First-principles data

When tetragonal MnAgCuSbS4 in I-4, tetragonal is calculated with LDA, the net magnetization is 0.5 μ_B/atom.